## In2Ga3AlSb6 (Pmm2), -2.4% biaxial strain in the (100) plane
DFT (PBEsol) results
first-shell In bond distance (max.): 2.773 Å
strain along the (100) plane normal: 1.985 %

## In3GaP3As (#25), -2.4% biaxial strain in the (001) plane
DFT (PBEsol) results
first-shell In bond distance (max.): 2.583 Å
strain along the (001) plane normal: 2.510 %

## InAlPSb (#25)
DFT (PBEsol) results
first-shell In bond distance (max.): 3.235 Å

## Ba4InNbO8 (#12), at 6 GPa
r2SCAN meta-GGA results
first-shell In bond distance (max.): 2.187 Å
volumetric strain: -4.713 %

## In2Al4NP5 (#8), +0.75% uniaxial strain along [100]
r2SCAN meta-GGA results
first-shell In bond distance (max.): 2.541 Å
mean transverse strain ε_trans: -0.201 %

## In6AlAs7 (#8), -0.8% uniaxial strain along [100]
r2SCAN meta-GGA results
first-shell In bond distance (max.): 2.654 Å
mean transverse strain ε_trans: 0.270 %

## orthorhombic LaInO3 (Pnma), +1% biaxial strain in the (001) plane
DFT (PBE) results
first-shell In bond distance (max.): 2.237 Å
strain along the (001) plane normal: -0.961 %

## Sc3InN4 (#12), +2% biaxial strain in the (001) plane
DFT (PBEsol) results
first-shell In bond distance (max.): 2.366 Å
strain along the (001) plane normal: -1.230 %

## InAlGa2O6 (#8), +1.2% uniaxial strain along [100]
r2SCAN meta-GGA results
first-shell In bond distance (max.): 2.059 Å
mean transverse strain ε_trans: -2.734 %

## ZnInAlO4 (#74)
r2SCAN meta-GGA results
first-shell In bond distance (max.): 2.162 Å

## In2GaAlAs4 (#25), -2.4% biaxial strain in the (100) plane
DFT (PBEsol) results
first-shell In bond distance (max.): 2.595 Å
strain along the (100) plane normal: 1.816 %

## InGaSe2 (#23), -2% biaxial strain in the (001) plane
DFT (PBE) results
first-shell In bond distance (max.): 3.390 Å
strain along the (001) plane normal: 1.712 %

## In8SeS4Te3 (#35), +1.5% uniaxial strain along [001]
DFT (PBEsol) results
first-shell In bond distance (max.): 4.269 Å
mean transverse strain ε_trans: -0.257 %

## Sc4InN5 (C2/m), -1.6% uniaxial strain along [001]
DFT (PBEsol) results
first-shell In bond distance (max.): 2.311 Å
mean transverse strain ε_trans: 0.338 %

## In2PAs (Pmn21)
r2SCAN meta-GGA results
first-shell In bond distance (max.): 2.639 Å

## In3GaTe2Se2 (#5), -0.8% uniaxial strain along [001]
r2SCAN meta-GGA results
first-shell In bond distance (max.): 4.584 Å
mean transverse strain ε_trans: 0.325 %

## In7AlP7As (#6), +0.5% biaxial strain in the (001) plane
r2SCAN meta-GGA results
first-shell In bond distance (max.): 2.621 Å
strain along the (001) plane normal: -0.281 %

## In2Ga3AlN6 (#8), -1.5% biaxial strain in the (100) plane
DFT (PBEsol) results
first-shell In bond distance (max.): 2.172 Å
strain along the (100) plane normal: 0.755 %

## InSnO3Br (#47), +0.8% biaxial strain in the (001) plane
DFT (PBEsol) results
first-shell In bond distance (max.): 2.000 Å
strain along the (001) plane normal: -0.222 %

## In5P2As3 (Imm2)
DFT (PBE) results
first-shell In bond distance (max.): 2.676 Å

## In3AlN4 (#12), -1% uniaxial strain along [010]
DFT (PBE) results
first-shell In bond distance (max.): 2.449 Å
mean transverse strain ε_trans: 0.236 %

## Au3InSb (#10), +1.5% uniaxial strain along [001]
DFT (PBEsol) results
first-shell In bond distance (max.): 3.513 Å
mean transverse strain ε_trans: -0.599 %

## Sr2InSbN4 (#12), +0.75% biaxial strain in the (001) plane
DFT (PBE) results
first-shell In bond distance (max.): 2.418 Å
strain along the (001) plane normal: -0.550 %

## CuZnInSb2 (#47)
DFT (PBE) results
first-shell In bond distance (max.): 3.138 Å